Calculated properties

CuGe2P3 (space group No. 44) | PET-MAD-S 1.6 (machine-learned potential) | lowest zone-centre optic mode frequency (negative when imaginary): 93.11 cm⁻¹ | directionally averaged lattice thermal conductivity κL at room temperature: 25.87 W/m·K | direction-averaged lattice contribution to the thermal conductivity at room temperature with every element isotopically pure: 27.27 W/m·K; vs experimental value: CuGe2P3 (phase not stated): thermal conductivity = 3.76 W/(m K) (300 K)